First-principles data

Compound	Symmetry	Case	Theory	Result
KFe2As2	I4/mmm	-4.5% uniaxial strain along [110]	GGA-PBE	⟨ε⊥⟩ 1.504 %
InN	-	+0.5% biaxial strain in the (0001) plane	MACE-MPA-0 (machine-learned potential)	lowest ω_opt(Γ) (< 0 if imaginary) 91.76 cm^-1